When cubic GeS (space group Fm-3m) is calculated with HSE06 hybrid DFT (remark: doubtful: the k-points may have missed a band edge, or a crossing of bands), the computed band gap is 0.3 eV. Experimentally, GeS (orthorhombic, Pnma) has a band gap of 1.8 eV.
When MgZr2N3Cl (space group P4/mmm) is calculated with r2SCAN meta-GGA (remark: doubtful), the density of states within about 0.2 eV of the Fermi level is 0.077 states/eV per atom.